Calculated properties

fluorinated (-111) facet of m-ZrO2 carrying 18.0 F per square nanometre, reaction Zr* + 4 F* + 2 HNMe2(g) → Zr vacancy + ZrF2(NMe2)2(g) + 2 HF(g) at a top Zr atom (originally bonded to already come out onto the surface, 6.4 Å from its site, and has 6 F), surface: rebuilt, cell area: 1.33 nm² by RPBE//r2SCAN+rVV10 (remark: r2SCAN+rVV10 missed its lab check on which materials etch; the surface has many rebuilt forms, and lower ones may exist; the surface is metastable, as it has a lower form) -> ΔE_overall per atom removed 3.38 eV
clean (001) face of TiSi2 in the C54 structure, Cl atom (bonded to Al, and to Ti of the surface; one of 3 alike) of intact adsorbed AlCl3, surface concentration Γ = 0.64 nm⁻² by r2SCAN+rVV10 (remark: the thin slab distorts; the surface is metastable, as it has a lower form; at best metastable, as a reacted form is lower; a bond of the surface opens) -> d(Cl–Al) 2.33 Å, length of the Cl-Ti bond to the substrate 2.52 Å, height z (z = 0 at the top heavy atom of the adsorbate-free surface) 2.3 Å
nitrogen-on-oxygen substitutional defect in InGaZnO4 (amorphous, 3 K/ps cooling), where the host O had one 1.85 Å bond to Ga and three bonds to Zn of 2.03, 2.07 and 2.09 Å by r2SCAN (remark: a learned potential made the glass; not checked against measurements, and a related check on crystals missed; one site in one model) -> energy change on filling the oxygen vacancy from ½N2 (charge 0 before and -1 after, Fermi level at the conduction band edge, negative if favourable) -0.29 eV, energy change on filling the oxygen vacancy from ½N2 (charge +2 before and -1 after, Fermi level at the conduction band edge, negative if favourable) 0.39 eV
gas-phase reaction SbH2(iBu) → SbH + isobutane by PBE0-D3(BJ) (remark: not checked against measurements) -> molar enthalpy of reaction, Δ_rH_m, at 298 K 66.0 kJ mol⁻¹, ΔS(298 K, 1 bar) for the reaction 129 J/(mol K)
elementary step *AlH2(Me-amd) → *AlH2 + *Me-amd on Rh(111), Me-amd: N,N'-dimethylacetamidinate by RPBE//rev-vdW-DF2 -> apparent activation energy relative to the gas-phase reactant -1.12 eV
adsorbate-free Pt(111) against model SiOCH (methylated a-SiO2, 2.8 Si-bound CH3 and 1.4 OH per square nanometre), initial uptake of tricarbonyl(trimethylenemethane)ruthenium after the inhibitor bis(dimethylamino)dimethylsilane (100 Pa; a full layer wherever it stays), partial pressure of the precursor: 10 Pa by transition-state theory on r2SCAN+rVV10 (no better than guessing on published processes) (remark: this method missed its lab check on sticking probabilities; first steps on ideal surfaces, not a film's selectivity; one patch of a glass that a learned potential made; the slab may have a lower form; this approach missed its lab check on selectivity; uptake on Pt(111) may be too high; uptake on SiOCH may be too high) -> lg of the substrate-to-substrate uptake rate ratio, Pt(111) divided by SiOCH, T = 250 °C 18.5, lg of the substrate-to-substrate uptake rate ratio, Pt(111) divided by SiOCH, T = 350 °C 16.2
Si2H6* dissociation to SiH3SiH2* + H* on Cl/Mo(110) with 8.9 Cl atoms/nm², surface cell area 1.12 nm² by harmonic transition-state theory on RPBE//rev-vdW-DF2 (remark: an adsorbed state may be short-lived; the layer rearranges into a higher form than its reference, and a lower one may exist; the barrier may be far too high, as the top wasn't joined to the reactant; getting through the layer probably has a higher barrier; no saddle, as the path falls straight to the products; the reactant is unbound in this method, so this means little) -> log10 k_fwd (s⁻¹) at 200 °C -5.2, log10 k_fwd (s⁻¹) at 300 °C -2.6, log10 k_fwd (s⁻¹) at 400 °C -0.7
single Nb atom on freestanding pristine monolayer 1H-NbS2, adsorption geometry, 48-atom sheet under periodic boundary conditions by rev-vdW-DF2 -> work function on the side with the atom 5.38 eV
amorphous hydrogenated silicon nitride (SiN:H) with 20 atomic percent hydrogen (simulation cell Si44N62H26), reaction Si-N + NH3 → Si-NH2 + H-N of one molecule with one Si-N bond, at one 1.79 Å bond picked for a low transition state and for a low product, with the attacked Si bonded to 1 H and 3 N, and the leaving N to 1 H and 2 Si at angles of 109° and 136° to the bond, in the product by r2SCAN+rVV10 (remark: the glass is a bond-switching model) -> d(Si–N) between the attacked and leaving atoms 2.62 Å, Si–N distance (attacked atom to the molecule's N) 1.71 Å, N(molecule)–H(transferred) distance 2.74 Å, leaving N–transferred H separation 1.02 Å
free pair of neutral helium and selenium atoms, head-on impact, CM-frame energies, lowest electronic state obtained by scalar-relativistic ωB97M-V (remark: not checked against measurements) -> r_min at 1 eV 1.912 Å, r_min at 3 eV 1.328 Å, r_min at 10 eV 1.035 Å, r_min at 30 eV 0.818 Å, r_min at 100 eV 0.593 Å, r_min at 300 eV 0.3945 Å
an O vacancy in amorphous In-Ga-Zn oxide (In:Ga:Zn = 1:1:2), 162-atom sample no. 5 by r2SCAN + transition-state theory (remark: a learned potential made the glass; not checked against measurements) -> effective activation energy of defect diffusion, charge state +2, 100 to 400 °C 1.21 eV, log10 of the frequency factor D0 for diffusion in cm²/s, charge +2, 100–400 °C -1.8
Si dangling bond (three O back bonds) near the SiO2/Si(001) interface (model 2), 2.6 Å into the amorphous SiO2 from interface 1, total charge 0, reaction: Si-H → bare Si + H on a nearby anion by RPBE (remark: one path at one site in one model; the same calculation in HSE06 missed its lab check) -> forward reaction barrier 3.34 eV
splitting of adsorbed HfCl3 into adsorbed HfCl2 and one chlorine adatom on the silicon-terminated (210) face of HfSi (axis lengths b < c < a) by rev-vdW-DF2 -> Hf-Cl bond length in the transition state (breaking bond) 3.42 Å, TS imaginary mode frequency with a frozen slab (absolute value) 66 1/cm, net atomic Bader charges summed over the adsorbate in the transition state -0.59 e, zero-point energy correction to the forward activation energy -0.01 eV
the gas-phase reaction MoOF4 + cyclo[OSiH2OSiH2OSiH2OSiH2] → MoO(OSiH2OSiH2OSiH2OSiH2F)F3, second reactant: a molecular model of a siloxane ring of four Si; surface modeled: silica by ωB97X-D3(BJ) -> reacting Mo-F bond length in reactant 1 1.84 Å, Mo-F Mayer BO (reacting bond, reactant 1) 0.90, Mo Hirshfeld charge (first reactant) 1.13 e, length of the reacting Si–O bond in the second reactant 1.63 Å, Mayer bond order of the second reactant's reacting silicon–oxygen bond 1.12, Hirshfeld atomic charge of Si at the reaction center in reactant 2 0.5 e
an adlayer of atomic C on Si-terminated PtSi(011) (axes b < a < c), 1.58 nm² cell by rev-vdW-DF2 (remark: the surface itself rearranges) -> work function for an areal density of 10.1 adsorbates per nm² 4.67 eV, q_Bader per adsorbate (average, 10.1 nm⁻²) -1.52 e
otherwise adsorbate-free Si(001)-2×1 at +3.0% in-plane strain, reaction PH2* → PH* + H* (decomposition of an adsorbed fragment; the group's H moves to a surface Si atom that is two bonds from its site, and its P atom bonds to a surface Si atom that is two bonds from its site) at the two atoms of one dimer (Si-PH2 and Si-H), 2.51 nm² surface cell by rev-vdW-DF2//r2SCAN+rVV10 (remark: r2SCAN+rVV10 missed its lab check on barriers; a bare dimer is flat rather than buckled in some state; a spin crossing wasn't calculated; its electronic state is in doubt; on this stretched face a flat dimer may be lower) -> reaction barrier referenced to the starting point of the path 0.75 eV, Ea,overall (largest energy increase from any state to a later one) 1.10 eV